Simulation summary

With harmonic transition-state theory on optB88-vdW//rev-vdW-DF2, we obtain for the reaction Ru(C6H6)(tmm)* → Ru(C6H6)* + tmm* on Ru(0001) (tmm: trimethylenemethane) (remark: the same calculation in rev-vdW-DF2 missed its lab check on barriers; the path may rise further; only an estimate, as no saddle converged) a log10(k_f/s⁻¹) at 200 °C of -6.8, a log10(k_f/s⁻¹) at 300 °C of -3.5, a log10(k_f/s⁻¹) at 400 °C of -1.2, a log10 of the backward rate constant in site⁻¹ s⁻¹ at 300 °C and unit coverages of -28.0 and a log₁₀ of the surface reaction probability per collision from the gas phase at 300 °C of -5.7.
With harmonic transition-state theory on rev-vdW-DF2, we obtain for the conversion of surface-bound Al(CH₃)₂ and MoF₆ into surface-bound Al(CH₃)₂F and MoF₅ on Mo(111) (remark: this method missed its lab check on barriers; a lower minimum lies just before the saddle) a log10 of the forward rate constant in s⁻¹ at 200 °C, per site at unit coverages of 13.0, a log10 of the forward rate constant in s⁻¹ at 300 °C, per site at unit coverages of 13.1 and a log10 of the forward rate constant in s⁻¹ at 400 °C, per site at unit coverages of 13.1.